Simulation summary

AgBiO2 (C2/m) (+2.4% uniaxial strain along [001], other dimensions held) was studied in PBEsol, where its nearest-neighbor distance averaged over all atoms equals 2.068 Å, its minimum first-shell coordination distance d_min of Ag equals 2.025 Å and its maximum first-shell Ag–neighbour separation r_max equals 2.042 Å.

Within WC, FeNi2Se4 (Fd-3m) (remark: doubtful: it includes the strain energy of another functional's geometry) is found to have a ΔH_f of -0.30 eV/atom.